{"compound": "calcium pyrotantalate", "space_group": "P2_1", "system": "temperature: 300", "method": "r²SCAN", "lattice thermal conductivity along the most conductive direction at 300 K (BTE, r2SCAN) [W/(m·K)]": 3.08, "isotopically pure average lattice thermal conductivity at 300 K (r2SCAN, BTE) [W/(m·K)]": 2.41, "τ_4ph⁻¹/τ_tot⁻¹ for heat-carrying modes (r2SCAN-BTE, T = 300 K) [%]": 5.5, "thermal-conductivity-weighted median phonon mean free path at 300 K from r2SCAN BTE calculations [nm]": 18.8, "BTE-calculated LTC along the a axis at 300 K using r2SCAN [W/(m·K)]": 3.08, "b-axis κ_l at T = 300 K obtained by solving the BTE with the r²SCAN functional [W/(m·K)]": 2.43}
{"compound": "RuFe3S8", "space_group": "P2/m", "system": "temperature: 300", "method": "r²SCAN+rVV10", "lattice thermal conductivity along the most conductive direction at 300 K (BTE, r2SCAN) [W/(m·K)]": 40.34, "isotopically pure average lattice thermal conductivity at 300 K (r2SCAN, BTE) [W/(m·K)]": 40.30, "τ_4ph⁻¹/τ_tot⁻¹ for heat-carrying modes (r2SCAN-BTE, T = 300 K) [%]": 4.0, "thermal-conductivity-weighted median phonon mean free path at 300 K from r2SCAN BTE calculations [nm]": 61.3, "BTE-calculated LTC along the a axis at 300 K using r2SCAN [W/(m·K)]": 34.13, "b-axis κ_l at T = 300 K obtained by solving the BTE with the r²SCAN functional [W/(m·K)]": 40.34}
{"compound": "Al3AgSb2Te2", "space_group": "Pmc2_1", "system": "temperature: 300", "method": "r²SCAN+rVV10", "lattice thermal conductivity along the most conductive direction at 300 K (BTE, r2SCAN) [W/(m·K)]": 4.10, "isotopically pure average lattice thermal conductivity at 300 K (r2SCAN, BTE) [W/(m·K)]": 2.62, "τ_4ph⁻¹/τ_tot⁻¹ for heat-carrying modes (r2SCAN-BTE, T = 300 K) [%]": 22.8, "thermal-conductivity-weighted median phonon mean free path at 300 K from r2SCAN BTE calculations [nm]": 23.7, "BTE-calculated LTC along the a axis at 300 K using r2SCAN [W/(m·K)]": 4.10, "b-axis κ_l at T = 300 K obtained by solving the BTE with the r²SCAN functional [W/(m·K)]": 0.93}
{"compound": "cubic double perovskite strontium aluminum niobate", "system": "temperature: 300", "method": "r²SCAN", "lattice thermal conductivity along the most conductive direction at 300 K (BTE, r2SCAN) [W/(m·K)]": 8.83, "isotopically pure average lattice thermal conductivity at 300 K (r2SCAN, BTE) [W/(m·K)]": 8.84, "τ_4ph⁻¹/τ_tot⁻¹ for heat-carrying modes (r2SCAN-BTE, T = 300 K) [%]": 17.9, "thermal-conductivity-weighted median phonon mean free path at 300 K from r2SCAN BTE calculations [nm]": 6.4, "BTE-calculated LTC along the a axis at 300 K using r2SCAN [W/(m·K)]": 8.83, "b-axis κ_l at T = 300 K obtained by solving the BTE with the r²SCAN functional [W/(m·K)]": 8.83}